Calculations on a freestanding sheet of ordered CrSeCl0.5I0.5 (Pmm2, #25) (2-layer-thick film) with HSE yield a largest spin moment on one atom of 3.140 μB.